First-principles data

According to DFT-PBEsol, a neutral missing Ru atom (V_Ru) in Ru₂RhAl₃ [P4/mmm, tetragonal] (24 atoms per supercell) has a density of states within about 0.4 eV of the Fermi level of 0.508 states/eV per atom.
According to DFT-PBEsol, a neutral missing S atom (V_S) (site 2 of 3) in Mg₃Zn₃S₅Se [Cm, monoclinic] (36 atoms per supercell) has a calculated widest gap near the Fermi level of 2.314 eV and a calculated gap between filled and empty levels of 2.314 eV.
According to HISS, the (100) face of CaPd₂Sb [Pnma, orthorhombic] (11.3 Å thick) has a density of states within about 0.2 eV of the Fermi level of 0.401 states/eV per atom.
According to DFT-r2SCAN, the (111) face of Ba₂Sr₆Au [Fm-3m, cubic] (21.1 Å thick) has a work function of 2.53 eV.
At the DFT-PBEsol level, a (311) slab of lithium oxide (Li₂O) (thickness of about 14 Å, with substitution of the outermost Li by Na) shows an electron affinity of 1.30 eV.
At the DFT-HSE06 level, ordered In₀.₈Al₀.₂P₀.₈Sb₀.₂ [Cm, monoclinic] shows a calculated gap between filled and empty levels of 0.050 eV.
According to mBEEF, CaZnAsH [R-3m, rhombohedral] (remark: doubtful: it includes the strain energy of another functional's geometry) has an energy of formation of -0.74 eV per atom.
At the vdW-DF3-opt2 level, a Hf-on-Sc substitution (Hf_Sc) (site 1 of 3) in Sc₃In₃AlN₇ [R3m, rhombohedral] (substituted fraction x = 1/9) (remark: doubtful: it includes the strain energy of another functional's geometry) shows a substitution energy of 0.30 eV.